DFT results

monoclinic Pu$_2$CuSi$_2$ (plutonium copper silicide) in #12 / r2SCAN / spin contribution to the total magnetic moment with SOC: 10.70 μB per formula unit
monoclinic intermetallic Ni$_3$Pt$_2$Ga$_2$ in #12 / r2SCAN / spin contribution to the total magnetic moment with SOC: 1.10 μB per formula unit
orthorhombic K$_3$Np$_2$O$_5$F$_2$ in #63 / r²SCAN+U / spin contribution to the total magnetic moment with SOC: 0.95 μB per formula unit
Sc10Bi3Sb3 in P-62m / r2SCAN / spin contribution to the total magnetic moment with SOC: 2.96 μB per formula unit
rhombohedral NbSeI in #160 / r²SCAN+rVV10 / spin contribution to the total magnetic moment with SOC: 0.50 μB per formula unit
orthorhombic Ca$_6$SbSe$_4$ in #63 / r²SCAN+rVV10 / spin contribution to the total magnetic moment with SOC: 1.00 μB per formula unit
tetragonal intermetallic Ba$_4$AuZn in #123 / r²SCAN+rVV10 / spin contribution to the total magnetic moment with SOC: 0.77 μB per formula unit
monoclinic Bi$_3$(O$_2$)(PO$_4$)$_3$ in #5 / r2SCAN / spin contribution to the total magnetic moment with SOC: 2.00 μB per formula unit